Computed values

crystal & symmetry & case & functional & remark & average DOS within approximately ±0.2 eV of the Fermi level [states/eV per atom] \\
\hline
L10 CuNi & P4/mmm & (110) surface, 15.7 Å film & DFT-PBE & doubtful & 1.258 \\
KNi2Se2 & I4/mmm & (101) surface, 7.4 Å film & DFT-PBEsol & - & 0.983 \\
tetragonal YCu$_{2}$Ge$_{2}$ & I4/mmm, tetragonal & - & DFT (LDA) & - & 0.228 \\
tetragonal Hf$_{2}$Ag & I4/mmm, tetragonal & (001) facet, film thickness 11.8 Å & DFT-PBE & - & 1.425 \\